Relaxed structures from a DFT study of the ligand transfer F* + GeCl4 → Cl* + GeFCl3, which hands Cl to a top Ga atom (originally bonded to 5 F) on GaF3(01-12) at its fivefold site

They can include metastable forms and reference structures, such as a clean host or a free molecule. Learned potentials proposed many of the starting structures, and made any amorphous part.

A slab (Cl4F144Ga48Ge), relaxed in r2SCAN+rVV10 with the first 56 atoms held:
197
Lattice="14.2072 0 0 0.9766 14.1736 0 0 0 27.5" pbc="T T F"
F 6.819 0.623 6
F 13.922 0.623 6
F 3.511 4.167 6.001
F 10.614 4.166 6
F 7.306 7.71 6
F 14.411 7.71 6
F 3.999 11.253 6
F 11.103 11.253 6
F 2.131 0.551 7.268
F 9.235 0.551 7.268
F 4.355 1.89 7.332
F 11.459 1.89 7.331
F 5.927 4.095 7.269
F 13.031 4.095 7.268
F 1.047 5.433 7.332
F 8.151 5.433 7.331
F 2.62 7.638 7.269
F 9.723 7.638 7.268
F 4.843 8.977 7.332
F 11.947 8.977 7.331
F 6.415 11.182 7.269
F 13.519 11.181 7.269
F 1.536 12.52 7.332
F 8.639 12.52 7.331
Ga 0.254 0.226 7.605
Ga 7.357 0.226 7.605
Ga 4.05 3.77 7.606
Ga 11.153 3.77 7.605
Ga 0.742 7.313 7.606
Ga 7.846 7.313 7.605
Ga 4.538 10.857 7.605
Ga 11.642 10.857 7.605
Ga 3.792 0.278 8.02
Ga 10.896 0.278 8.02
Ga 0.484 3.821 8.02
Ga 7.588 3.821 8.02
Ga 4.28 7.365 8.02
Ga 11.384 7.365 8.02
Ga 0.973 10.908 8.02
Ga 8.076 10.908 8.02
F 7.137 2.047 8.249
F 14.241 2.047 8.249
F 2.252 3.317 8.225
F 9.355 3.317 8.225
F 3.829 5.591 8.25
F 10.933 5.591 8.249
F 6.048 6.86 8.226
F 13.151 6.86 8.225
F 7.626 9.134 8.249
F 14.729 9.134 8.25
F 2.74 10.403 8.225
F 9.844 10.403 8.225
F 4.318 12.678 8.249
F 11.421 12.678 8.249
F 6.536 13.947 8.225
F 13.639 13.947 8.225
F 4.573 3.445 9.465
F 11.675 3.445 9.463
F 1.238 7.015 9.501
F 8.372 6.989 9.46
F 5.062 10.534 9.464
F 12.162 10.534 9.466
F 1.754 14.072 9.461
F 8.855 14.078 9.466
F 3.42 0.879 9.71
F 10.519 0.879 9.709
F 7.216 4.422 9.71
F 14.319 4.418 9.71
F 3.909 7.967 9.708
F 11.027 7.972 9.71
F 7.703 11.511 9.709
F 14.804 11.499 9.712
F 6.261 7.974 10.846
F 2.95 11.514 10.85
F 5.77 0.887 10.861
F 12.871 0.886 10.853
F 1.017 2.236 10.863
F 8.118 2.244 10.875
F 2.465 4.422 10.861
F 9.566 4.428 10.857
F 4.824 5.78 10.867
F 11.916 5.786 10.87
F 13.374 7.982 10.924
F 1.499 9.318 10.926
F 8.608 9.332 10.869
F 10.051 11.518 10.857
F 5.299 12.873 10.872
F 12.399 12.874 10.871
Ga 0.468 0.464 11.21
Ga 7.573 0.468 11.218
Ga 4.269 4.011 11.218
Ga 11.372 4.01 11.214
Ga 8.062 7.555 11.21
Ga 4.751 11.096 11.215
Ga 11.855 11.097 11.217
Ga 0.966 7.543 11.3
Ga 4.027 0.472 11.479
Ga 11.13 0.473 11.477
Ga 0.72 4.005 11.477
Ga 7.824 4.018 11.479
Ga 4.521 7.556 11.471
Ga 11.621 7.56 11.479
Ga 1.205 11.101 11.478
Ga 8.31 11.104 11.478
F 2.217 0.051 11.825
F 9.321 0.054 11.828
F 3.737 2.3 11.841
F 10.835 2.301 11.837
F 6.017 3.595 11.83
F 13.116 3.584 11.823
F 7.532 5.846 11.838
F 2.731 7.107 11.827
F 9.81 7.134 11.811
F 4.226 9.385 11.835
F 11.317 9.39 11.841
F 6.502 10.685 11.826
F 13.6 10.689 11.833
F 0.909 12.933 11.828
F 8.017 12.933 11.84
F 0.419 5.818 11.853
F 0.098 1.102 12.976
F 7.209 1.105 12.989
F 3.902 4.646 12.99
F 10.999 4.644 12.982
F 7.688 8.194 12.974
F 4.391 11.74 12.983
F 11.478 11.742 12.982
F 0.672 8.099 13.106
F 4.571 0.134 13.234
F 11.664 0.13 13.234
F 1.26 3.639 13.229
F 8.362 3.679 13.236
F 5.073 7.208 13.222
F 12.154 7.207 13.23
F 1.766 10.788 13.22
F 8.844 10.763 13.236
F 2.485 1.029 14.443
F 13.373 4.56 14.448
F 10.064 8.13 14.368
F 5.356 9.531 14.433
F 13.861 11.691 14.429
F 2.061 13.073 14.436
F 9.583 1.02 14.466
F 4.86 2.444 14.484
F 11.959 2.435 14.473
F 6.277 4.57 14.458
F 1.523 5.935 14.482
F 8.674 5.983 14.481
F 2.997 8.102 14.478
F 12.442 9.537 14.479
F 6.765 11.654 14.471
F 9.137 13.07 14.474
Ga 0.682 0.684 14.659
Ga 7.78 0.694 14.678
Ga 4.473 4.243 14.68
Ga 11.573 4.235 14.67
Ga 8.278 7.783 14.657
Ga 4.96 11.322 14.672
Ga 12.067 11.335 14.664
Ga 1.205 7.739 14.884
Ga 4.28 0.677 15.092
Ga 11.39 0.673 15.094
Ga 0.97 4.192 15.079
Ga 8.079 4.222 15.094
Ga 4.795 7.772 15.069
Ga 11.838 7.772 15.061
Ga 1.461 11.328 15.065
Ga 8.569 11.304 15.097
F 6.642 7.312 15.343
F 6.135 0.245 15.374
F 13.244 0.226 15.353
F 0.516 2.344 15.425
F 7.622 2.37 15.434
F 2.833 3.786 15.382
F 9.932 3.775 15.372
F 4.321 5.921 15.441
F 11.396 5.909 15.422
F 13.659 7.342 15.401
F 8.123 9.448 15.436
F 0.948 9.526 15.361
F 3.318 10.867 15.368
F 10.424 10.879 15.366
F 4.8 12.998 15.428
F 11.904 13 15.443
F 3.92 1.232 16.702
F 11.05 1.234 16.707
F 0.576 4.655 16.714
F 7.729 4.78 16.705
F 11.381 8.322 16.654
F 4.555 8.362 16.694
F 1.131 11.933 16.668
F 8.233 11.872 16.708
Cl 1.864 7.354 17.24
Cl 13.776 9.702 18.32
Cl 12.937 6.303 18.562
Ge 14.439 7.747 18.679
Cl 1.247 7.622 20.516

A slab (Cl4F144Ga48Ge), relaxed in r2SCAN+rVV10 with the first 56 atoms held:
197
Lattice="14.2072 0 0 0.9766 14.1736 0 0 0 27.5" pbc="T T F"
F 6.819 0.623 6
F 13.922 0.623 6
F 3.511 4.167 6.001
F 10.614 4.166 6
F 7.306 7.71 6
F 14.411 7.71 6
F 3.999 11.253 6
F 11.103 11.253 6
F 2.131 0.551 7.268
F 9.235 0.551 7.268
F 4.355 1.89 7.332
F 11.459 1.89 7.331
F 5.927 4.095 7.269
F 13.031 4.095 7.268
F 1.047 5.433 7.332
F 8.151 5.433 7.331
F 2.62 7.638 7.269
F 9.723 7.638 7.268
F 4.843 8.977 7.332
F 11.947 8.977 7.331
F 6.415 11.182 7.269
F 13.519 11.181 7.269
F 1.536 12.52 7.332
F 8.639 12.52 7.331
Ga 0.254 0.226 7.605
Ga 7.357 0.226 7.605
Ga 4.05 3.77 7.606
Ga 11.153 3.77 7.605
Ga 0.742 7.313 7.606
Ga 7.846 7.313 7.605
Ga 4.538 10.857 7.605
Ga 11.642 10.857 7.605
Ga 3.792 0.278 8.02
Ga 10.896 0.278 8.02
Ga 0.484 3.821 8.02
Ga 7.588 3.821 8.02
Ga 4.28 7.365 8.02
Ga 11.384 7.365 8.02
Ga 0.973 10.908 8.02
Ga 8.076 10.908 8.02
F 7.137 2.047 8.249
F 14.241 2.047 8.249
F 2.252 3.317 8.225
F 9.355 3.317 8.225
F 3.829 5.591 8.25
F 10.933 5.591 8.249
F 6.048 6.86 8.226
F 13.151 6.86 8.225
F 7.626 9.134 8.249
F 14.729 9.134 8.25
F 2.74 10.403 8.225
F 9.844 10.403 8.225
F 4.318 12.678 8.249
F 11.421 12.678 8.249
F 6.536 13.947 8.225
F 13.639 13.947 8.225
F 4.573 3.444 9.465
F 11.676 3.445 9.463
F 1.239 7.015 9.501
F 8.372 6.989 9.461
F 5.062 10.535 9.464
F 12.162 10.535 9.467
F 1.753 14.072 9.462
F 8.855 14.078 9.466
F 3.42 0.879 9.711
F 10.521 0.879 9.71
F 7.216 4.422 9.71
F 14.315 4.421 9.707
F 3.909 7.967 9.708
F 11.027 7.972 9.711
F 7.703 11.511 9.709
F 14.806 11.497 9.714
F 6.262 7.973 10.848
F 5.77 0.887 10.861
F 12.871 0.886 10.856
F 1.015 2.234 10.859
F 8.118 2.243 10.875
F 2.465 4.421 10.857
F 9.567 4.429 10.856
F 4.824 5.779 10.868
F 11.917 5.786 10.869
F 13.375 7.981 10.924
F 1.501 9.318 10.926
F 8.608 9.332 10.869
F 2.949 11.514 10.853
F 10.051 11.519 10.858
F 5.298 12.874 10.873
F 12.4 12.874 10.873
Ga 0.468 0.462 11.212
Ga 7.573 0.468 11.219
Ga 4.269 4.01 11.217
Ga 11.372 4.011 11.213
Ga 8.063 7.555 11.21
Ga 4.751 11.096 11.217
Ga 11.855 11.097 11.219
Ga 0.967 7.543 11.298
Ga 4.027 0.472 11.479
Ga 11.13 0.473 11.479
Ga 0.72 4.004 11.467
Ga 7.825 4.017 11.478
Ga 4.522 7.556 11.472
Ga 11.621 7.561 11.48
Ga 1.206 11.099 11.482
Ga 8.31 11.104 11.479
F 2.217 0.052 11.826
F 9.32 0.055 11.829
F 3.737 2.3 11.841
F 10.835 2.301 11.836
F 6.017 3.594 11.829
F 13.117 3.584 11.822
F 7.532 5.846 11.838
F 2.732 7.105 11.826
F 9.81 7.134 11.812
F 4.225 9.384 11.834
F 11.316 9.391 11.84
F 6.502 10.685 11.825
F 13.6 10.688 11.834
F 0.91 12.932 11.832
F 8.016 12.933 11.84
F 0.421 5.816 11.852
F 0.1 1.101 12.981
F 7.208 1.106 12.989
F 3.9 4.644 12.99
F 11.002 4.645 12.982
F 7.692 8.193 12.975
F 4.39 11.742 12.983
F 11.481 11.742 12.984
F 0.677 8.098 13.103
F 4.57 0.137 13.236
F 11.665 0.133 13.236
F 1.265 3.627 13.217
F 8.366 3.677 13.234
F 5.069 7.205 13.223
F 12.152 7.208 13.229
F 1.762 10.787 13.228
F 8.843 10.764 13.236
F 2.482 1.03 14.443
F 6.28 4.569 14.446
F 10.07 8.128 14.383
F 5.355 9.53 14.413
F 13.861 11.69 14.435
F 9.581 1.021 14.467
F 4.857 2.446 14.49
F 11.958 2.438 14.471
F 13.376 4.555 14.452
F 1.534 5.927 14.454
F 8.678 5.981 14.476
F 2.995 8.098 14.494
F 12.446 9.538 14.471
F 6.763 11.653 14.471
F 2.054 13.071 14.463
F 9.134 13.071 14.477
Ga 0.681 0.685 14.665
Ga 7.777 0.695 14.679
Ga 4.478 4.247 14.68
Ga 11.571 4.237 14.671
Ga 8.283 7.782 14.657
Ga 4.958 11.318 14.672
Ga 12.068 11.335 14.668
Ga 1.202 7.723 14.881
Ga 4.277 0.675 15.095
Ga 11.387 0.676 15.096
Ga 0.979 4.192 15.052
Ga 8.08 4.222 15.091
Ga 4.8 7.774 15.07
Ga 11.852 7.774 15.066
Ga 1.456 11.313 15.078
Ga 8.567 11.303 15.098
F 6.647 7.308 15.339
F 6.132 0.248 15.378
F 13.244 0.239 15.363
F 0.523 2.356 15.429
F 7.62 2.372 15.433
F 2.834 3.793 15.384
F 9.931 3.776 15.374
F 4.335 5.921 15.446
F 11.395 5.911 15.422
F 13.666 7.308 15.378
F 8.122 9.448 15.434
F 0.944 9.505 15.373
F 3.318 10.861 15.37
F 10.423 10.88 15.364
F 4.797 12.997 15.427
F 11.902 13.004 15.44
F 3.909 1.231 16.703
F 11.053 1.248 16.706
F 0.593 4.703 16.687
F 7.722 4.783 16.699
F 11.416 8.34 16.658
F 4.584 8.4 16.684
F 1.12 11.894 16.686
F 8.225 11.866 16.709
Cl 1.922 7.392 17.25
Cl 12.892 6.236 18.415
Ge 0.717 6.458 18.86
Cl 1.725 4.726 19.476
Cl 0.908 7.927 20.366

A slab (Cl4F144Ga48Ge), relaxed in r2SCAN+rVV10 with the first 56 atoms held:
197
Lattice="14.2072 0 0 0.9766 14.1736 0 0 0 27.5" pbc="T T F"
F 6.819 0.623 6
F 13.922 0.623 6
F 3.511 4.167 6.001
F 10.614 4.166 6
F 7.306 7.71 6
F 14.411 7.71 6
F 3.999 11.253 6
F 11.103 11.253 6
F 2.131 0.551 7.268
F 9.235 0.551 7.268
F 4.355 1.89 7.332
F 11.459 1.89 7.331
F 5.927 4.095 7.269
F 13.031 4.095 7.268
F 1.047 5.433 7.332
F 8.151 5.433 7.331
F 2.62 7.638 7.269
F 9.723 7.638 7.268
F 4.843 8.977 7.332
F 11.947 8.977 7.331
F 6.415 11.182 7.269
F 13.519 11.181 7.269
F 1.536 12.52 7.332
F 8.639 12.52 7.331
Ga 0.254 0.226 7.605
Ga 7.357 0.226 7.605
Ga 4.05 3.77 7.606
Ga 11.153 3.77 7.605
Ga 0.742 7.313 7.606
Ga 7.846 7.313 7.605
Ga 4.538 10.857 7.605
Ga 11.642 10.857 7.605
Ga 3.792 0.278 8.02
Ga 10.896 0.278 8.02
Ga 0.484 3.821 8.02
Ga 7.588 3.821 8.02
Ga 4.28 7.365 8.02
Ga 11.384 7.365 8.02
Ga 0.973 10.908 8.02
Ga 8.076 10.908 8.02
F 7.137 2.047 8.249
F 14.241 2.047 8.249
F 2.252 3.317 8.225
F 9.355 3.317 8.225
F 3.829 5.591 8.25
F 10.933 5.591 8.249
F 6.048 6.86 8.226
F 13.151 6.86 8.225
F 7.626 9.134 8.249
F 14.729 9.134 8.25
F 2.74 10.403 8.225
F 9.844 10.403 8.225
F 4.318 12.678 8.249
F 11.421 12.678 8.249
F 6.536 13.947 8.225
F 13.639 13.947 8.225
F 4.573 3.445 9.465
F 11.673 3.447 9.463
F 1.239 7.015 9.501
F 8.373 6.99 9.463
F 5.063 10.532 9.463
F 12.161 10.534 9.466
F 1.755 14.07 9.459
F 8.854 14.078 9.466
F 3.421 0.879 9.711
F 10.519 0.878 9.709
F 7.215 4.422 9.71
F 14.319 4.423 9.708
F 3.911 7.969 9.708
F 11.031 7.967 9.714
F 7.703 11.51 9.71
F 14.804 11.499 9.711
F 12.871 0.882 10.849
F 6.264 7.975 10.849
F 5.77 0.886 10.863
F 1.017 2.236 10.857
F 8.117 2.243 10.875
F 2.465 4.423 10.857
F 9.564 4.428 10.857
F 4.825 5.779 10.867
F 11.917 5.786 10.876
F 13.376 7.981 10.932
F 1.502 9.318 10.917
F 8.608 9.332 10.871
F 2.949 11.51 10.851
F 10.051 11.52 10.856
F 5.299 12.873 10.87
F 12.399 12.873 10.873
Ga 0.469 0.463 11.207
Ga 7.574 0.467 11.219
Ga 4.267 4.01 11.218
Ga 11.37 4.011 11.216
Ga 8.066 7.555 11.213
Ga 4.752 11.095 11.212
Ga 11.854 11.096 11.218
Ga 0.969 7.544 11.298
Ga 4.027 0.471 11.48
Ga 11.13 0.473 11.477
Ga 0.72 4.005 11.472
Ga 7.823 4.017 11.479
Ga 4.524 7.555 11.469
Ga 11.623 7.56 11.488
Ga 1.204 11.097 11.477
Ga 8.311 11.104 11.479
F 2.218 0.051 11.823
F 9.321 0.053 11.829
F 3.736 2.3 11.841
F 10.835 2.3 11.836
F 6.015 3.594 11.83
F 13.117 3.579 11.812
F 7.53 5.846 11.838
F 2.735 7.107 11.826
F 9.81 7.137 11.822
F 4.23 9.384 11.838
F 11.314 9.39 11.841
F 6.502 10.684 11.824
F 13.6 10.685 11.83
F 0.911 12.929 11.827
F 8.017 12.932 11.841
F 0.425 5.82 11.856
F 0.099 1.102 12.97
F 7.21 1.104 12.991
F 3.9 4.648 12.991
F 10.991 4.64 12.983
F 7.697 8.192 12.983
F 4.388 11.74 12.978
F 11.479 11.738 12.985
F 0.689 8.116 13.103
F 4.57 0.131 13.236
F 11.666 0.134 13.234
F 1.273 3.639 13.219
F 8.354 3.676 13.237
F 5.083 7.207 13.219
F 12.141 7.211 13.242
F 1.754 10.767 13.223
F 8.849 10.763 13.235
F 2.486 1.016 14.448
F 13.371 4.563 14.375
F 10.072 8.115 14.443
F 5.364 9.531 14.449
F 6.766 11.662 14.443
F 13.859 11.67 14.428
F 2.057 13.066 14.41
F 9.585 1.022 14.463
F 4.843 2.443 14.486
F 11.963 2.438 14.483
F 6.267 4.56 14.464
F 1.543 5.938 14.489
F 8.657 5.981 14.473
F 3.01 8.118 14.458
F 12.442 9.533 14.482
F 9.141 13.071 14.486
Ga 0.68 0.675 14.652
Ga 7.783 0.696 14.68
Ga 4.46 4.242 14.684
Ga 11.579 4.238 14.671
Ga 8.277 7.781 14.668
Ga 4.966 11.327 14.662
Ga 12.061 11.327 14.67
Ga 1.229 7.749 14.876
Ga 4.28 0.674 15.096
Ga 11.392 0.673 15.096
Ga 0.948 4.193 15.059
Ga 8.076 4.22 15.095
Ga 4.792 7.767 15.059
Ga 11.871 7.762 15.094
Ga 1.457 11.325 15.06
Ga 8.563 11.305 15.094
F 3.319 10.875 15.347
F 6.136 0.246 15.372
F 13.245 0.22 15.351
F 0.516 2.338 15.405
F 7.623 2.37 15.439
F 2.817 3.804 15.394
F 9.93 3.783 15.364
F 4.327 5.926 15.441
F 11.418 5.903 15.44
F 6.635 7.322 15.362
F 13.694 7.318 15.36
F 0.987 9.513 15.429
F 8.108 9.453 15.43
F 10.415 10.88 15.374
F 4.806 12.994 15.437
F 11.905 12.997 15.436
F 1.124 11.97 16.647
F 3.927 1.228 16.707
F 11.051 1.233 16.708
F 0.459 4.632 16.674
F 7.72 4.789 16.702
F 11.491 8.324 16.699
F 4.512 8.373 16.682
F 8.188 11.854 16.703
Cl 1.759 7.096 17.263
Cl 2.921 10.281 18.46
Ge 2.684 8.252 18.9
Cl 4.415 7.224 19.488
Cl 1.223 8.053 20.412

A slab (Cl4F144Ga48Ge), relaxed in r2SCAN+rVV10 with the first 56 atoms held:
197
Lattice="14.2072 0 0 0.9766 14.1736 0 0 0 27.5" pbc="T T F"
F 6.819 0.623 6
F 13.922 0.623 6
F 3.511 4.167 6.001
F 10.614 4.166 6
F 7.306 7.71 6
F 14.411 7.71 6
F 3.999 11.253 6
F 11.103 11.253 6
F 2.131 0.551 7.268
F 9.235 0.551 7.268
F 4.355 1.89 7.332
F 11.459 1.89 7.331
F 5.927 4.095 7.269
F 13.031 4.095 7.268
F 1.047 5.433 7.332
F 8.151 5.433 7.331
F 2.62 7.638 7.269
F 9.723 7.638 7.268
F 4.843 8.977 7.332
F 11.947 8.977 7.331
F 6.415 11.182 7.269
F 13.519 11.181 7.269
F 1.536 12.52 7.332
F 8.639 12.52 7.331
Ga 0.254 0.226 7.605
Ga 7.357 0.226 7.605
Ga 4.05 3.77 7.606
Ga 11.153 3.77 7.605
Ga 0.742 7.313 7.606
Ga 7.846 7.313 7.605
Ga 4.538 10.857 7.605
Ga 11.642 10.857 7.605
Ga 3.792 0.278 8.02
Ga 10.896 0.278 8.02
Ga 0.484 3.821 8.02
Ga 7.588 3.821 8.02
Ga 4.28 7.365 8.02
Ga 11.384 7.365 8.02
Ga 0.973 10.908 8.02
Ga 8.076 10.908 8.02
F 7.137 2.047 8.249
F 14.241 2.047 8.249
F 2.252 3.317 8.225
F 9.355 3.317 8.225
F 3.829 5.591 8.25
F 10.933 5.591 8.249
F 6.048 6.86 8.226
F 13.151 6.86 8.225
F 7.626 9.134 8.249
F 14.729 9.134 8.25
F 2.74 10.403 8.225
F 9.844 10.403 8.225
F 4.318 12.678 8.249
F 11.421 12.678 8.249
F 6.536 13.947 8.225
F 13.639 13.947 8.225
F 4.571 3.447 9.466
F 11.674 3.443 9.463
F 1.268 6.985 9.461
F 8.365 6.989 9.465
F 5.064 10.533 9.464
F 12.147 10.551 9.485
F 1.757 14.077 9.463
F 8.855 14.079 9.467
F 3.421 0.88 9.711
F 10.521 0.872 9.712
F 7.214 4.421 9.711
F 14.325 4.414 9.716
F 3.909 7.966 9.711
F 11.006 7.96 9.708
F 7.713 11.511 9.712
F 14.815 11.513 9.709
F 5.769 0.889 10.861
F 12.874 0.883 10.852
F 1.017 2.241 10.884
F 8.117 2.244 10.876
F 2.462 4.427 10.868
F 9.564 4.429 10.86
F 4.811 5.786 10.874
F 11.912 5.779 10.863
F 6.258 7.972 10.862
F 13.363 7.965 10.853
F 1.517 9.322 10.862
F 8.605 9.33 10.874
F 2.958 11.517 10.853
F 10.061 11.524 10.901
F 5.302 12.874 10.873
F 12.404 12.868 10.902
Ga 0.469 0.463 11.214
Ga 7.573 0.467 11.22
Ga 4.266 4.01 11.218
Ga 11.369 4.007 11.215
Ga 0.96 7.552 11.21
Ga 8.063 7.554 11.217
Ga 4.758 11.097 11.216
Ga 11.865 11.091 11.268
Ga 4.028 0.472 11.48
Ga 11.13 0.47 11.479
Ga 0.72 4.013 11.495
Ga 7.823 4.017 11.48
Ga 4.515 7.559 11.48
Ga 11.618 7.551 11.472
Ga 1.216 11.095 11.474
Ga 8.314 11.105 11.482
F 2.219 0.051 11.827
F 9.319 0.057 11.834
F 3.736 2.301 11.843
F 10.834 2.301 11.833
F 6.013 3.597 11.83
F 13.115 3.594 11.83
F 0.428 5.845 11.839
F 7.526 5.844 11.84
F 2.708 7.137 11.828
F 9.806 7.131 11.825
F 4.225 9.388 11.841
F 11.315 9.369 11.834
F 6.503 10.683 11.825
F 13.627 10.651 11.811
F 0.923 12.925 11.839
F 8.011 12.935 11.841
F 0.1 1.098 12.983
F 7.2 1.109 12.988
F 10.997 4.641 12.986
F 3.901 4.65 12.987
F 0.594 8.191 12.978
F 7.692 8.188 12.989
F 4.395 11.736 12.987
F 11.554 11.684 13.05
F 4.567 0.131 13.237
F 11.681 0.162 13.23
F 8.358 3.676 13.239
F 5.053 7.217 13.238
F 12.15 7.171 13.219
F 1.784 10.746 13.219
F 8.829 10.756 13.236
F 1.249 3.686 13.255
F 2.479 1.022 14.446
F 13.382 4.575 14.444
F 2.968 8.108 14.449
F 12.438 9.474 14.369
F 13.914 11.672 14.376
F 9.576 1.048 14.457
F 4.859 2.438 14.48
F 11.966 2.45 14.485
F 6.273 4.568 14.459
F 1.549 5.979 14.483
F 8.646 5.982 14.478
F 10.065 8.099 14.465
F 5.344 9.523 14.482
F 6.762 11.651 14.473
F 2.055 13.066 14.481
F 9.128 13.078 14.482
Ga 0.676 0.687 14.666
Ga 7.777 0.7 14.675
Ga 4.471 4.236 14.673
Ga 11.576 4.247 14.676
Ga 1.166 7.783 14.664
Ga 8.261 7.78 14.678
Ga 4.959 11.322 14.677
Ga 12.129 11.278 14.789
Ga 4.276 0.674 15.093
Ga 11.381 0.681 15.085
Ga 0.96 4.228 15.141
Ga 8.075 4.219 15.097
Ga 4.766 7.759 15.095
Ga 11.878 7.772 15.064
Ga 1.456 11.306 15.069
Ga 8.572 11.304 15.092
F 10.397 10.853 15.335
F 6.132 0.25 15.378
F 13.243 0.234 15.373
F 0.515 2.358 15.424
F 7.616 2.372 15.442
F 2.827 3.776 15.361
F 9.932 3.794 15.375
F 4.308 5.908 15.437
F 11.425 5.919 15.437
F 6.618 7.323 15.376
F 13.731 7.334 15.356
F 8.101 9.447 15.444
F 1.005 9.455 15.428
F 3.314 10.87 15.368
F 4.8 12.997 15.437
F 11.877 13.036 15.382
F 12.758 10.835 16.595
F 3.91 1.234 16.701
F 11.056 1.25 16.703
F 7.724 4.782 16.707
F 4.402 8.319 16.704
F 11.557 8.314 16.696
F 1.135 11.842 16.704
F 8.227 11.852 16.713
Cl 0.543 4.845 17.149
Ge 12.634 11.031 18.377
Cl 13.122 13.026 18.718
Cl 10.633 10.632 18.799
Cl 14 9.626 19.082

A slab (Cl4F144Ga48Ge), relaxed in r2SCAN+rVV10 with the first 56 atoms held:
197
Lattice="14.2072 0 0 0.9766 14.1736 0 0 0 27.5" pbc="T T F"
F 6.819 0.623 6
F 13.922 0.623 6
F 3.511 4.167 6.001
F 10.614 4.166 6
F 7.306 7.71 6
F 14.411 7.71 6
F 3.999 11.253 6
F 11.103 11.253 6
F 2.131 0.551 7.268
F 9.235 0.551 7.268
F 4.355 1.89 7.332
F 11.459 1.89 7.331
F 5.927 4.095 7.269
F 13.031 4.095 7.268
F 1.047 5.433 7.332
F 8.151 5.433 7.331
F 2.62 7.638 7.269
F 9.723 7.638 7.268
F 4.843 8.977 7.332
F 11.947 8.977 7.331
F 6.415 11.182 7.269
F 13.519 11.181 7.269
F 1.536 12.52 7.332
F 8.639 12.52 7.331
Ga 0.254 0.226 7.605
Ga 7.357 0.226 7.605
Ga 4.05 3.77 7.606
Ga 11.153 3.77 7.605
Ga 0.742 7.313 7.606
Ga 7.846 7.313 7.605
Ga 4.538 10.857 7.605
Ga 11.642 10.857 7.605
Ga 3.792 0.278 8.02
Ga 10.896 0.278 8.02
Ga 0.484 3.821 8.02
Ga 7.588 3.821 8.02
Ga 4.28 7.365 8.02
Ga 11.384 7.365 8.02
Ga 0.973 10.908 8.02
Ga 8.076 10.908 8.02
F 7.137 2.047 8.249
F 14.241 2.047 8.249
F 2.252 3.317 8.225
F 9.355 3.317 8.225
F 3.829 5.591 8.25
F 10.933 5.591 8.249
F 6.048 6.86 8.226
F 13.151 6.86 8.225
F 7.626 9.134 8.249
F 14.729 9.134 8.25
F 2.74 10.403 8.225
F 9.844 10.403 8.225
F 4.318 12.678 8.249
F 11.421 12.678 8.249
F 6.536 13.947 8.225
F 13.639 13.947 8.225
F 4.575 3.445 9.46
F 11.658 3.465 9.489
F 1.266 6.992 9.464
F 8.367 6.992 9.465
F 5.06 10.536 9.466
F 12.162 10.53 9.462
F 1.755 14.075 9.464
F 8.855 14.073 9.464
F 3.421 0.879 9.711
F 10.52 0.875 9.708
F 7.226 4.43 9.709
F 14.329 4.416 9.713
F 3.909 7.969 9.709
F 11.01 7.959 9.712
F 7.702 11.508 9.711
F 14.807 11.508 9.711
F 5.771 0.883 10.859
F 12.875 0.879 10.856
F 1.029 2.237 10.875
F 8.118 2.242 10.868
F 2.466 4.429 10.856
F 9.576 4.437 10.907
F 4.813 5.79 10.865
F 11.915 5.779 10.908
F 6.257 7.979 10.859
F 13.361 7.971 10.854
F 1.504 9.33 10.871
F 8.605 9.331 10.874
F 2.951 11.517 10.861
F 10.052 11.515 10.86
F 5.299 12.872 10.875
F 12.401 12.864 10.863
Ga 0.473 0.468 11.215
Ga 7.577 0.467 11.215
Ga 4.267 4.013 11.209
Ga 0.957 7.552 11.217
Ga 8.061 7.554 11.218
Ga 4.755 11.097 11.218
Ga 11.857 11.093 11.214
Ga 11.377 4.003 11.275
Ga 4.028 0.474 11.479
Ga 11.131 0.463 11.472
Ga 0.727 4.011 11.49
Ga 7.824 4.018 11.476
Ga 4.516 7.56 11.479
Ga 11.619 7.555 11.48
Ga 1.209 11.101 11.479
Ga 8.311 11.103 11.48
F 2.222 0.049 11.829
F 9.321 0.044 11.827
F 3.737 2.302 11.839
F 10.831 2.279 11.842
F 6.014 3.593 11.814
F 13.137 3.566 11.822
F 0.426 5.843 11.833
F 7.522 5.848 11.839
F 2.707 7.14 11.825
F 9.806 7.144 11.833
F 4.224 9.388 11.841
F 11.324 9.388 11.833
F 6.501 10.684 11.829
F 13.606 10.685 11.829
F 0.919 12.931 11.837
F 8.015 12.932 11.838
F 0.103 1.099 12.987
F 7.211 1.1 12.986
F 3.907 4.656 12.972
F 0.596 8.199 12.984
F 7.684 8.197 12.985
F 4.387 11.733 12.99
F 11.486 11.728 12.986
F 11.079 4.583 13.068
F 4.573 0.129 13.233
F 11.667 0.081 13.221
F 1.26 3.671 13.243
F 8.348 3.665 13.224
F 5.052 7.22 13.235
F 12.171 7.242 13.229
F 1.751 10.767 13.235
F 8.844 10.76 13.238
F 2.487 1.026 14.447
F 11.944 2.382 14.401
F 6.28 4.585 14.409
F 1.549 5.983 14.422
F 10.063 8.141 14.441
F 13.869 11.656 14.447
F 9.582 1.006 14.477
F 4.894 2.434 14.472
F 13.418 4.561 14.476
F 8.647 5.994 14.476
F 2.967 8.106 14.468
F 5.337 9.524 14.482
F 12.451 9.531 14.485
F 6.759 11.648 14.463
F 2.046 13.072 14.485
F 9.136 13.065 14.48
Ga 0.686 0.7 14.672
Ga 7.776 0.691 14.676
Ga 4.489 4.232 14.652
Ga 1.164 7.778 14.672
Ga 8.267 7.788 14.669
Ga 4.957 11.324 14.679
Ga 12.066 11.326 14.672
Ga 11.62 4.183 14.821
Ga 4.286 0.678 15.088
Ga 11.4 0.666 15.063
Ga 0.989 4.238 15.128
Ga 8.064 4.223 15.072
Ga 4.769 7.756 15.1
Ga 11.86 7.764 15.081
Ga 1.46 11.308 15.095
Ga 8.563 11.303 15.098
F 2.851 3.741 15.311
F 9.877 3.762 15.333
F 6.135 0.23 15.376
F 13.252 0.238 15.372
F 0.525 2.369 15.446
F 7.605 2.364 15.431
F 4.317 5.898 15.431
F 11.371 5.946 15.385
F 6.622 7.334 15.372
F 13.725 7.334 15.362
F 1.008 9.457 15.43
F 8.105 9.455 15.442
F 3.314 10.876 15.38
F 10.42 10.878 15.372
F 4.802 13.001 15.433
F 11.916 12.995 15.441
F 3.929 1.242 16.697
F 11.068 1.201 16.701
F 12.114 3.742 16.689
F 7.665 4.776 16.678
F 4.42 8.316 16.71
F 11.525 8.318 16.701
F 1.096 11.869 16.704
F 8.21 11.859 16.71
Cl 0.805 4.941 17.148
Ge 11.694 3.571 18.432
Cl 9.662 3.15 18.585
Cl 13.019 2.108 19.102
Cl 12.094 5.488 19.165
